crystal	space group	theory	result
CaLu₂O₄	Cmcm	r2SCAN	nearest-neighbour bond length d(Lu–O) 2.15 Å; nearest-neighbour bond length d(Ca–O) 2.29 Å
Fe₅IrAl₆	Cmmm	r2SCAN	44 component of the elastic stiffness tensor in Voigt notation 100 GPa; 55 component of the elastic stiffness tensor in Voigt notation 99.4 GPa; 66 component of the elastic stiffness tensor in Voigt notation 120 GPa
Cu₂NiF₅	Cmcm	r²SCAN+U	11 component of the elastic stiffness tensor in Voigt notation 171 GPa; 12 component of the elastic stiffness tensor in Voigt notation 48.7 GPa; 13 component of the elastic stiffness tensor in Voigt notation 58.0 GPa; 22 component of the elastic stiffness tensor in Voigt notation 89.4 GPa; 23 component of the elastic stiffness tensor in Voigt notation 58.6 GPa; 33 component of the elastic stiffness tensor in Voigt notation 119 GPa
Ba2SrZn6	P6/mmm	r2SCAN	DOS at the Fermi level 0.69 per eV per atom
Ni₂CoGe	P4/mmm	r2SCAN	ρλ along the worst axis 29.8 ×10⁻¹⁶ Ω m²
K₆TlBr₈	P3̄1m	r²SCAN+rVV10 shifted to the HSE06 gap	calculated energy difference ΔE (absorption onset minus band gap) 0.02 eV; direct absorption onset at α = 10 μm⁻¹ 0.81 eV; absorption coefficient at 589 nm from direct transitions 2.8 per μm; photovoltaic efficiency limit of a 0.5 μm film from direct optical transitions 9.9 %
NbIr2Te6	C2/m	r²SCAN+rVV10	density of states at the Fermi level with spin-orbit coupling 0.47 per eV per atom
La₄SnAsS₂	P2/m	r²SCAN+rVV10	principal component of the electric field gradient at the tin site -1.23 ×10²¹ V/m²; EFG asymmetry (Sn) 0.73; principal component of the electric field gradient at the arsenic site 1.98 ×10²¹ V/m²; EFG asymmetry (As) 0.24; magnitude of the As quadrupole coupling constant 14.9 MHz; highest pure quadrupole resonance frequency of arsenic 7.53 MHz
La₂ScTaO₇	Imma	r2SCAN	11 component of the elastic stiffness tensor in Voigt notation 273 GPa; 12 component of the elastic stiffness tensor in Voigt notation 106 GPa; 13 component of the elastic stiffness tensor in Voigt notation 112 GPa; 22 component of the elastic stiffness tensor in Voigt notation 323 GPa; 23 component of the elastic stiffness tensor in Voigt notation 117 GPa; 33 component of the elastic stiffness tensor in Voigt notation 278 GPa
Rb4Cd3Br10	I4/mmm	r²SCAN+rVV10	ΔE(VB1–VB2) 0.00 eV
K₃UI₂Br₆	C2/m	HSE06	calculated band-gap energy 1.53 eV
CrFeAl₂	Fm3̄m	r2SCAN	Cr atomic magnetic moment μ(Cr) 3.03 Bohr magnetons; Fe atomic magnetic moment μ(Fe) -0.03 Bohr magnetons
Rb2PbCl4F2	C2/m	r²SCAN+rVV10	per-atom electron population of the occupied Cl(3p) states 5.5; VBM-referenced center of mass of the occupied Cl 3p partial DOS -1.07 eV; per-atom electron population of the occupied F(2p) states 5.6; VBM-referenced center of mass of the occupied F 2p partial DOS -2.13 eV
RbSrPdF₆	Imma	r2SCAN	b-axis hole mass m_h,b 1.6 m0
Ca₂PdGe	Amm2	r2SCAN	ratio of absorption cross-section to particle volume for a small sphere suspended in water at wavelengths of 400 to 700 nm 22 μm²/μm³; ratio of absorption cross-section to particle volume for a small sphere suspended in water at wavelengths of 700 to 1350 nm 5.6 μm²/μm³
Au₄ZnIn₂Sn₃	P3m1	r2SCAN	interband imaginary permittivity ε″ at 0.5 eV 75; interband imaginary permittivity ε″ at 0.75 eV 55; interband imaginary permittivity ε″ at 1 eV 53; interband imaginary permittivity ε″ at 1.25 eV 51; interband imaginary permittivity ε″ at 1.5 eV 43; interband imaginary permittivity ε″ at 2 eV 26